{"formula": "niobium pentoxide", "sg": "P-1", "xc": "HSE06+D3", "ρ_calc [g/cm3]": 4.765, "average distance from each atom to its closest neighbor [Å]": 1.888, "length of lattice vector a [Å]": 3.811, "b-axis lattice constant [Å]": 5.207, "unit-cell parameter c [Å]": 5.565, "average of the 4 shortest interatomic distances from the Nb site [Å]": 1.935, "measured": "Nb2O5 (phase not stated): density 4.46 g/cm³"}
{"formula": "In₃AlSb₃P", "sg": "P3m1", "xc": "DFT-PBEsol", "density of states within about 0.2 eV of the Fermi energy [states/eV per atom]": 0.048}
{"formula": "ordered HgSe₀.₈Te₀.₂", "sg": "R3m", "case": "-1.5% (0001) biaxial strain", "xc": "DFT-r2SCAN", "relative change in the (0001) interplanar spacing [%]": 1.388}
{"formula": "calcium silver telluride CaAgTe₂", "sg": "P4/mmm", "xc": "TPSS", "density of states within about 0.2 eV of the Fermi energy [states/eV per atom]": 0.513, "⟨vF⟩ [10⁵ m/s]": 5.033}
{"formula": "NbCo2Fe", "sg": "P4/mmm", "xc": "DFT-r2SCAN", "remark": "not the ground state; doubtful: it relaxed to a cell whose proportions differ from the given one's by over 8%", "magnetic moment [Bohr magnetons per atom]": 1.62}
{"formula": "C2MgN2Se2", "sg": "P21/c", "xc": "r²SCAN+D3(BJ)", "electron effective mass [mₑ]": 1.25}
{"formula": "CoPt2Zn", "sg": "P4mm", "xc": "MACE-MPA-0 (machine-learned potential)", "E_f [eV/atom]": -0.17}
{"formula": "hafnium lead oxide Hf₃PbO", "sg": "Cmcm", "case": "-3% (010) biaxial strain", "xc": "DFT-PBEsol", "remark": "doubtful", "strain energy [meV per atom]": 10.42}